First-principles data

Formula	Symmetry	Case	Functional	Cohesive energy per atom [eV atom⁻¹]	experimental value
Sr2(VO)3(SeO3)5	Pnma	-	r2SCAN+rVV10	4.86	-
ZrGeO4	I4_1/a, #88	-	r2SCAN+rVV10	6.45	-
WOF4	P-1	-	r2SCAN meta-GGA	5.13	-
TiCl4	P21/c	-	r2SCAN meta-GGA	3.81	-
Ga4SnSe7	Pc, #7	-	r2SCAN+rVV10	3.54	-
monoclinic Na3AlF6	-	r2SCAN-optimized structure	RPA	4.46	-
rutile MgF2	-	-	r2SCAN meta-GGA	4.99	cohesive energy = 363.7 kcal/mol (298 K)
chalcocyanite (CuSO4)	-	-	r2SCAN+rVV10	4.37	cohesive energy = 2385.2 kJ/mol (298.15 K, atomisation enthalpy at 298 K)
orthorhombic GeS2	Fdd2	on the r2SCAN+rVV10 structure	RPA	3.53	GeS2 (phase not stated): cohesive energy = 3.63 eV per atom (heats of formation)
β-MgMoO4	-	r2SCAN-optimized structure	RPA	5.30	-
CsVO3	Pbcm, #57	-	r2SCAN meta-GGA	5.33	-
K6Yb3P5S20	C2/c, #15	-	r2SCAN+rVV10	3.85	-
hexagonal NbB2	-	-	r2SCAN+rVV10	7.23	cohesive energy = 7.05 eV per atom (hexagonal, atomization energy from thermochemical data at 298 K)
C15 ScIr2	Fd-3m	-	r2SCAN+rVV10	7.25	-
epsilon-FeSi	P2_13, #198	r2SCAN-optimized structure	RPA	4.63	-
TaCl3	C2/m, #12	-	r2SCAN meta-GGA	4.36	-